compound & symmetry & system & functional & remark & result \\
\hline
AgCu$_{2}$Al$_{2}$(101) surface & P4/mbm & 10.3 Å thick film & HISS & doubtful: it includes the strain energy of another functional's geometry & surface energy σ 1.2 J/m2 \\
Ta3Si2 & P4/mbm & - & GGA-PBEsol & - & bulk modulus K 224 GPa \\
Mg3MoO6 & R-3 & neutral Mg interstitial, 40-atom cell & r2SCAN+rVV10 & - & net spin magnetic moment per cell 2 μ_B \\
CaLaS$_{2}$ & P4/mmm & - & SevenNet-l3i5 (machine-learned potential) & - & elastic modulus C$_{44}$ 16.40 GPa; Poisson's ratio (Hill) 0.314; longitudinal wave speed c$_{L}$ in a polycrystal 5.010 km s⁻¹; polycrystalline transverse sound velocity 2.611 km s⁻¹; Debye temperature (elastic) 298.9 K \\